Calculated properties

Compound & Space group & Case & Functional & Remark & Result \\
\hline
pristine Co(0001) & - & C atom (bonded to 3 H and N; one of 4 alike) of intact adsorbed SiMe2(NMe2)2, adsorbate coverage of 1.19 per nm² & r2SCAN on r2SCAN+rVV10 geometries & the hole is probably overscreened in this small cell & Bader atomic charge q(C) in the core-hole final state, hole charge counted -0.81 e; Bader electrons gained by the adsorbate upon core-hole creation (overestimates the charge transfer) 0.45 \\
Si & Fd-3m & interstitial Cu at the extrinsic stacking fault on (111), charge +1 & HSE06 on r2SCAN geometries (VASP) & not checked against measurements; the reference site may not be converged & minimum segregation energy over sites in or beside the fault (negative for attraction) -0.040 eV \\
cubic gold (Au) & Fm$\bar{3}$m & free-standing (110) slab, 3.06 nm thick,, 21-layer slab & PBEsol on rescaled r2SCAN geometries & - & density of states at the Fermi level 0.315 states/(eV atom) \\
T-phase (P42/nmc) HfO$_{2}$ (100) film with 8 layers of metal ions and vacuum on both sides & - & hkl for a 3.6 × 3.6 × 5.2 Å cell, adsorbate-free, in-plane cell optimized, areas quoted as cleaved & one-shot HSE06 on r2SCAN+rVV10 orbitals and geometries & not checked against measurements; the film left that phase as it relaxed, and what it became depends on the search; the k-mesh can miss a band edge & energy from the valence band maximum to the vacuum level (average of both surfaces) 7.62 eV; electron affinity averaged over both surfaces 1.72 eV; calculated VBM–CBM gap (counting any surface states) 5.90 eV \\
gaseous GaMe3(PMe3) & - & name: trimethyl(trimethylphosphine)gallium & binary-encounter-Bethe (BEB) theory on Hartree-Fock orbitals with an ωB97M-V threshold & not checked against measurements & Maxwellian EII rate coefficient at kT_e = 2 eV 8.2e-16 m³/s; Maxwellian EII rate coefficient at kT_e = 3 eV 5.7e-15 m³/s; Maxwellian EII rate coefficient at kT_e = 5 eV 3.4e-14 m³/s; Maxwellian EII rate coefficient at kT_e = 10 eV 1.7e-13 m³/s \\
one Ru atom on free-standing monolayer 1H-NbS2 with two S vacancies, one in each face and as close as they can be & - & - & rev-vdW-DF2 & not checked against measurements; assumes that the spin changes freely & activation energy for penetration of the sheet from the site where it lands 1.94 eV \\
amorphous SiO$_{2}$ after drying, with exposed, strained Si and a free OH coverage of 1.4 per nm² & - & reaction [C6H5N]H* + MoO2Cl2 → [C6H5N]MoO2Cl* + HCl at a full inhibitor layer of aniline (bound by aniline → C6H6N* + H*; 1.4 per nm²), less one molecule per cell,, in-plane cell area 1.45 nm² & r2SCAN+rVV10 & not checked against measurements; one patch of a glass that a learned potential made; the slab has a lower form & E$_{TS}$ relative to the separated reactants 0.51 eV; energy barrier with respect to the adsorbed state 1.37 eV; ΔE$_{rxn}$ (separated reactants → adsorbed products) -0.07 eV; reaction energy from the separated reactants to the separated products 0.39 eV \\
the aqueous conversion of [NbO(OH)2(H2O)3]⁺ (distorted octahedral, singlet) to [NbO(OH)2(H2O)2]⁺ (trigonal bipyramidal, singlet) & - & balanced by liquid water & LC-ωPBE-D3(BJ)/SMD//B3LYP-D4 with no outer waters & not checked against measurements & standard ΔG at 25 °C 16.9 kJ/mol \\